{"compound": "Si₃N₄/Si(111) interface", "system": "N atom (bonded to 3 Si at 1.80 to 1.88 Å; 1.0 Å into the amorphous Si3N4 from the interface) in a stack", "method": "HSE06 hybrid DFT", "remark": "one small model of the interface", "ground-state intrinsic atomic orbital (IAO) charge on the nitrogen atom [e]": -1.01}
{"compound": "Si₃N₄/Al₀.₂₅Ga₀.₇₅N (polar faces)", "system": "N atom (bonded to 2 Al at 1.90 to 1.91 Å and 2 Ga at 1.95 to 1.97 Å; 6.0 Å into the Al0.25Ga0.75N from the interface at the N face (000-1) of Al0.25Ga0.75N) in a stack", "method": "HSE06 hybrid DFT", "remark": "one small model of the interface", "ground-state intrinsic atomic orbital (IAO) charge on the nitrogen atom [e]": -0.96}
{"compound": "Si2N2O on Si(001)", "system": "N atom (bonded to 1 H at 1.02 Å and 2 Si at 1.74 to 1.75 Å; 4.6 Å into the amorphous Si2N2O from the interface) in a stack", "method": "HSE06 hybrid DFT", "remark": "one small model of the interface", "ground-state intrinsic atomic orbital (IAO) charge on the nitrogen atom [e]": -1.03}
{"compound": "Si₃N₄/GaN (polar faces)", "system": "N atom (bonded to 2 Si at 1.73 to 1.75 Å and 1 Ga at 1.94 Å; 3.1 Å from the defect's centre; 1.2 Å into the amorphous Si3N4 from the interface at the Ga face (0001) of GaN) at an N vacancy (charge -1; 1.4 Å into the GaN from the interface at the Ga face (0001) of GaN) in a stack", "method": "HSE06 hybrid DFT", "remark": "one small model of the interface", "ground-state intrinsic atomic orbital (IAO) charge on the nitrogen atom [e]": -1.06}
{"compound": "Si₄O₅N₂/Si(001) interface", "system": "N atom (bonded to 1 H at 1.01 Å and 2 Si at 1.71 to 1.73 Å; 4.6 Å into the amorphous Si4O5N2 from the interface) in a stack", "method": "HSE06 hybrid DFT", "remark": "one small model of the interface", "ground-state intrinsic atomic orbital (IAO) charge on the nitrogen atom [e]": -1.07}
{"compound": "SiO2 on the polar faces of Al0.25Ga0.75N", "system": "N atom (bonded to 1 H at 1.02 Å and 3 Ga at 1.93 Å; 0.9 Å into the Al0.25Ga0.75N from the interface at the N face (000-1) of Al0.25Ga0.75N) in a stack", "method": "HSE06 hybrid DFT", "remark": "one small model of the interface", "ground-state intrinsic atomic orbital (IAO) charge on the nitrogen atom [e]": -0.82}
{"compound": "pseudomorphic Al₀.₂₅Ga₀.₇₅N/GaN(0001)", "system": "N atom (bonded to 1 Al at 1.90 Å and 3 Ga at 1.92 to 1.99 Å; 2.3 Å from the defect's centre; 6.2 Å into the Al0.25Ga0.75N from the interface at the Ga face (0001) of GaN) at interstitial H (charge -1; 4.8 Å into the Al0.25Ga0.75N from the interface at the Ga face (0001) of GaN) in a stack", "method": "HSE06 hybrid DFT", "remark": "one small model of the interface; the alloy is an ordered stand-in", "ground-state intrinsic atomic orbital (IAO) charge on the nitrogen atom [e]": -0.90}
{"compound": "h-BN on monolayer WSe2", "system": "N atom (bonded to 3 B at 1.44 Å; 5.1 Å into the h-BN from the interface) in a stack", "method": "HSE06 on HSE06+D3(BJ) geometries", "remark": "one small model of the interface", "ground-state intrinsic atomic orbital (IAO) charge on the nitrogen atom [e]": -0.46}